Calculated properties

r²SCAN+rVV10 run on monoclinic GaSb24As7S48 (Cm, No. 8) finished: net magnetic moment μ = 0.00 μ_B/atom